Computed values

[transition-state theory on r²SCAN+rVV10 (no better than guessing on published processes)] bare TiN(100) vs. a-SiO2, σ(OH) = 4.1 nm⁻², initial uptake of tetrakis(dimethylamido)molybdenum with no inhibitor, precursor pressure of 10 Pa (remark: this method missed its lab check on sticking probabilities; first steps on ideal surfaces, not a film's selectivity; one patch of a glass that a learned potential made; the slab has a lower form; this approach missed its lab check on selectivity; uptake on SiO2 may be too high; uptake on TiN(100) may be too high): log10 of the uptake rate on TiN(100) over that on SiO2 at 150 °C = 0.0, log10 of the uptake rate on TiN(100) over that on SiO2 at 250 °C = 0.0, log10 of the uptake rate on TiN(100) over that on SiO2 at 350 °C = 0.0